Calculated properties

[GFN1-xTB (tight binding)] GeSi3 (space group Cmcm), -0.75% (001) biaxial strain: E_strain = 1.275 meV per atom, avg. in-plane stress (+ = tension) = -1.214 GPa